| Crystal | Symmetry | Case | Method | Remark | Result |
|---|---|---|---|---|---|
| Zn3(AsO4)2 | P21/c | at 300 K | DFT (r2SCAN) | - | grain-interior phonon thermal conductivity parallel to a at 100 nm grain size 1.4 W m-1 K-1; grain-interior phonon thermal conductivity parallel to b at 100 nm grain size 0.95 W m-1 K-1; lattice thermal conductivity along the c axis within a single 100 nm grain 1.1 W m-1 K-1 |
| orthorhombic MgAu2(SO4)4 | Fdd2, no. 43 | - | DFT (r2SCAN) | - | maximum thickness-shear electromechanical coupling coefficient k² 0.5 %; maximum effective transverse piezoelectric coefficient e_31,f 0.14 C m⁻²; maximum thin-film energy harvesting figure of merit 0.32 GPa |
| tetragonal CdAs2 | I4122, no. 98 | - | r2SCAN+rVV10 | - | thermal expansion coefficient along the a axis at 300 K 8.6 ppm/K; thermal expansion coefficient along the b axis at 300 K 8.6 ppm/K; c-axis CTE at 300 K 7.4 ppm/K |
| rhombohedral BiMgCo3O8 | R-3m, no. 166 | at 300 K | r2SCAN+U | - | lattice thermal conductivity κ_L in the a direction 26 W m-1 K-1; κ_L along b 26 W m-1 K-1; lattice thermal conductivity along the c axis 18 W m-1 K-1 |
| Na2UTeO7 | Ama2 | at 300 K | DFT (r2SCAN) | - | frequency ω at which the normalized cumulative κ_L reaches 50% 47 cm^-1; frequency ω at which the normalized cumulative κ_L reaches 90% 409 cm^-1 |
| cubic TlBa2SbO6 | Fm-3m, no. 225 | - | r2SCAN + spin-orbit coupling | The undoped crystal's own electrons and holes change the coefficient by 10 μV/K or more up to 10¹⁹ per cm³ at 300 K, up to 10²⁰ at 600 K and up to 10²¹ at 900 K, and the second set's often at heavier doping and lower temperature too. Those values, of which some even have their sign reversed, hang on the gap, and on giving electrons and holes the same relaxation time. r2SCAN usually makes a gap too narrow. HSE06 gives these bands a gap of 1.10 eV | Seebeck coefficient α at 300 K without doping -275 μV/K; Seebeck coefficient α at 600 K without doping -135 μV/K; Seebeck coefficient α at 900 K without doping -105 μV/K |
| monoclinic Ca2TiO(PO4)2 | Cc, no. 9 | - | DFT (r2SCAN) | signs depend on the cell's orientation | r33 (ionic) -20.3 pm/V; r13 (ionic) -11.3 pm/V; r53 (ionic) -10.2 pm/V; r11 (ionic) -9.24 pm/V; r31 (ionic) -9.61 pm/V; r51 (ionic) -7.34 pm/V |
| hexagonal Hf6NiSb2 | P-62m, no. 189 | - | PBEsol + spin-orbit coupling | - | plasma frequency 3.2 eV; rms Fermi velocity 0.36 ×10⁶ m/s; logarithmic moment ω_ln of the Eliashberg function 13 meV; α²F(ω)/ω-weighted RMS phonon energy 15 meV; product λ⟨ω²⟩ of electron-phonon coupling strength and mean-square phonon energy 76 meV²; phonon energy at which the cumulative electron-phonon coupling λ(ω) reaches half its total 12 meV |
| monoclinic MnTiO4 | P21/c, no. 14 | at 600 K | r2SCAN+U | - | κ_ph 6.8 W m-1 K-1; lattice thermal conductivity without isotope scattering 6.8 W m-1 K-1; lattice thermal conductivity κ_L for 100 nm grains 5.5 W m-1 K-1; lattice component of thermal diffusivity 1.8 mm²/s; constant-volume volumetric heat capacity ρc_v 3.83 MJ/(m³ K); anharmonic linewidth/frequency (heat-capacity-weighted, %) 4.5 |
| monoclinic Ge(BF4)2 | C2, no. 5 | - | r2SCAN and r2SCAN+rVV10 | - | maximum Pockels coefficient r_max 10.7 pm/V; maximum electro-optic figure of merit n³r 35.1 pm/V; maximum electro-optic figure of merit n³r/ε (ε along the field) 2.94 pm/V |
| orthorhombic CuGaS2 | Pmn21, no. 31 | - | r2SCAN + spin-orbit coupling | The undoped crystal's own electrons and holes change the coefficient by 10 μV/K or more up to 10¹⁹ per cm³ at 300 K, up to 10²⁰ at 600 K and up to 10²⁰ at 900 K, and the second set's often at heavier doping and lower temperature too. Those values, of which some even have their sign reversed, hang on the gap, and on giving electrons and holes the same relaxation time. r2SCAN can close a real gap. HSE06 gives these bands a gap of 0.73 eV | intrinsic electrical conductivity in the c direction divided by the relaxation time at 300 K 0.64 ×10¹⁸ per Ω m s; intrinsic electrical conductivity in the c direction divided by the relaxation time at 600 K 1.9 ×10¹⁸ per Ω m s; intrinsic electrical conductivity in the c direction divided by the relaxation time at 900 K 3.3 ×10¹⁸ per Ω m s |
| Li2Ti6O13 | C2/m | at 300 K | DFT (r2SCAN) | - | third- to second-order force ratio F_3/F_2 in percent at classical thermal displacements 14; four-phonon percentage of the total scattering rate of heat-carrying phonons 16; percentage of κ_lat carried by phonon coherences 16 |
| SrCaSn2Te4 | P2/m | - | HSE06 + spin-orbit coupling | - | intrinsic σ/τ at 900 K 0.00078 ×10¹⁸ per Ω m s |
| monoclinic Y3BiO3 | C2/m, no. 12 | holes in the valence band | r2SCAN + spin-orbit coupling | The undoped crystal's own electrons and holes change the coefficient by 10 μV/K or more up to 10¹⁹ per cm³ at 600 K and up to 10¹⁹ at 900 K, and the second set's often at heavier doping and lower temperature too. Those values hang on the gap, and on giving electrons and holes the same relaxation time. r2SCAN usually makes a gap too narrow. HSE06 gives these bands a gap of 0.70 eV | thermopower at 600 K for a doping level of 1e+18 cm⁻³ 393 μV/K; thermopower at 600 K for a doping level of 1e+19 cm⁻³ 389 μV/K; thermopower at 600 K for a doping level of 1e+20 cm⁻³ 215 μV/K; thermopower at 600 K for a doping level of 1e+21 cm⁻³ 58 μV/K |
| Ba2PtH6 | Cmce | - | DFT (r2SCAN) | - | frequency of the highest phonon mode 2041 cm^-1; average phonon wavenumber 677 cm^-1; Debye temperature θ_D from the average phonon frequency 1299 K; width of the largest phonon bandgap 523 cm^-1; E_ZPE 125.9 meV/atom; specific heat c_v at 298 K 0.252 kJ/(kg K) |
| kappa-phase Zr9Mo4O3 | - | - | DFT (r2SCAN) | - | percent change in lattice parameter a per 1% change in volume 0.37; percentage change in lattice constant c for a volume change of 1% 0.26 |
| rhombohedral Ba3Mn2O8 | R-3m, no. 166 | - | PBEsol+U | - | frequency of the strongest IR mode 747 cm^-1; I_IR of the strongest band 3844 km/mol; combined IR intensity of all vibrational modes 8709 km/mol; highest polar LO phonon frequency 876 cm^-1 |
| cubic Tl3TaSe4 | I-43m, no. 217 | conduction-band electrons | r2SCAN + spin-orbit coupling | - | maximum S²σ/τ at 300 K 14 ×10¹⁰ W/(m K² s); maximum S²σ/τ at 600 K 32 ×10¹⁰ W/(m K² s); maximum S²σ/τ at 900 K 45 ×10¹⁰ W/(m K² s) |
| CoAsS | P213 | at 300 K | DFT (r2SCAN) | - | third- to second-order force ratio F_3/F_2 in percent at classical thermal displacements 11; four-phonon percentage of the total scattering rate of heat-carrying phonons 3; percentage of κ_lat carried by phonon coherences 0.00 |
| Ba2ZnB6O12 | P-1 | - | DFT (r2SCAN) | - | highest polar LO phonon frequency 1532 cm^-1 |
| trirutile-type Li2TiF6 | - | conduction-band electrons | HSE06 + spin-orbit coupling | The electrons are so heavy that they may hop rather than move in bands, which the calculation assumes | thermopower at 300 K for a doping level of 1e+18 cm⁻³ -868 μV/K; thermopower at 300 K for a doping level of 1e+19 cm⁻³ -670 μV/K; thermopower at 300 K for a doping level of 1e+20 cm⁻³ -472 μV/K; thermopower at 300 K for a doping level of 1e+21 cm⁻³ -274 μV/K |
| monoclinic ordered Zr0.5Ti0.5Se2 | P2/m, no. 10 | - | HSE06 + spin-orbit coupling | - | ratio of electrical conductivity to relaxation time along the highest-conductivity axis at 300 K without doping 0.028 ×10¹⁸ per Ω m s; ratio of electrical conductivity to relaxation time along the highest-conductivity axis at 600 K without doping 0.81 ×10¹⁸ per Ω m s; ratio of electrical conductivity to relaxation time along the highest-conductivity axis at 900 K without doping 3.4 ×10¹⁸ per Ω m s; σ/τ (no doping, second principal direction, T = 300 K) 0.023 ×10¹⁸ per Ω m s; σ/τ (no doping, second principal direction, T = 600 K) 0.74 ×10¹⁸ per Ω m s; σ/τ (no doping, second principal direction, T = 900 K) 3.2 ×10¹⁸ per Ω m s |
| tetragonal TiTa5Ir2 | P-4m2, no. 115 | - | PBEsol + spin-orbit coupling | - | electron–phonon coupling constant λ 0.32; relative contribution of the three lowest phonon branches to λ 12 %; critical temperature for superconductivity 0.00 K; anisotropic superconducting transition temperature 0.00 K; electronic specific heat coefficient γ including electron-phonon enhancement 14 mJ/(K² mol of formula units); density of states at the Fermi level for both spins 0.56 per eV per atom |
| rhombohedral SrCr2SnO6 | R3, no. 146 | at 600 K | r2SCAN+U | - | κ_ph 4.9 W m-1 K-1; lattice thermal conductivity without isotope scattering 4.9 W m-1 K-1; lattice thermal conductivity κ_L for 100 nm grains 3.2 W m-1 K-1; lattice component of thermal diffusivity 1.5 mm²/s; constant-volume volumetric heat capacity ρc_v 3.34 MJ/(m³ K); anharmonic linewidth/frequency (heat-capacity-weighted, %) 2.9 |
| tetragonal Na4ReO4N | I4, no. 79 | - | DFT (r2SCAN) | - | nearest-neighbour bond length d(Re–N) 1.71 Å; nearest-neighbour bond length d(Re–O) 1.89 Å; nearest-neighbour bond length d(Na–O) 2.26 Å |
| cubic LaGaO3 | Pm-3m, no. 221 | conduction-band electrons | r2SCAN + spin-orbit coupling | - | thermopower at 600 K for a doping level of 1e+18 cm⁻³ -584 μV/K; thermopower at 600 K for a doping level of 1e+19 cm⁻³ -387 μV/K; thermopower at 600 K for a doping level of 1e+20 cm⁻³ -198 μV/K; thermopower at 600 K for a doping level of 1e+21 cm⁻³ -59 μV/K |
| tetragonal ZrVGe | I4/mmm, no. 139 | - | DFT (r2SCAN) | - | Zr RMS displacement per axis at 298 K 0.062 Å; V RMS displacement per axis at 298 K 0.071 Å; Ge RMS displacement per axis at 298 K 0.064 Å |
| orthorhombic La4NiO8 | Cmmm, no. 65 | holes in the valence band | HSE06 + spin-orbit coupling | - | thermopower at 600 K for a doping level of 1e+18 cm⁻³ 783 μV/K; thermopower at 600 K for a doping level of 1e+19 cm⁻³ 585 μV/K; thermopower at 600 K for a doping level of 1e+20 cm⁻³ 387 μV/K; thermopower at 600 K for a doping level of 1e+21 cm⁻³ 191 μV/K |
| monoclinic Li2TaO3 | C2/m, no. 12 | - | DFT (r2SCAN) | - | average LO phonon energy 66 meV |
| orthorhombic ordered Hg0.5Zn0.5Te | Pmn21, no. 31 | - | r2SCAN+rVV10 and r2SCAN | - | average ion-clamped dielectric constant 10.44 |
| trigonal Ag2Sc2HfS6 | P-31m, no. 162 | - | HSE06 + spin-orbit coupling | - | equilibrium electron-hole pair density of the undoped crystal at 900 K 2.1e+15 cm⁻³ |
| tetragonal MgMnInO4 | P4122, no. 91 | - | r2SCAN+U | - | r.m.s. amplitude of thermal vibration of Mg along the c-axis at T = 298 K 0.084 Å; r.m.s. amplitude of thermal vibration of Mg transverse to the c-axis at T = 298 K 0.071 Å; r.m.s. amplitude of thermal vibration of Mn along the c-axis at T = 298 K 0.069 Å; r.m.s. amplitude of thermal vibration of Mn transverse to the c-axis at T = 298 K 0.062 Å; r.m.s. amplitude of thermal vibration of In along the c-axis at T = 298 K 0.068 Å; r.m.s. amplitude of thermal vibration of In transverse to the c-axis at T = 298 K 0.068 Å |